With r²SCAN, we obtain for an In atom (bonded to 4 O; to 5 O without the defect; 2.72 Å from the defect) at an O vacancy holding two H (charge +2; as one H on metal and a hydroxyl; the missing O was bonded to 2 In and 2 Zn; nearest metals Zn at 1.9 Å, Zn at 2.0 Å, In at 2.3 Å, In at 2.7 Å and Ga at 3.5 Å) in low-density amorphous InGaZnO4 (5.24 g/cm³) (remark: not checked against measurements; a learned potential made the glass; without the cell's charged background, about 0.2 eV higher per unit of positive charge; with the core hole its sign may differ) an In 1s BE shift (initial state only) vs. mean In BE of the defect-free film of 0.15 eV and an initial-state ΔBE(In 1s) vs. the same atom without the defect of 0.30 eV.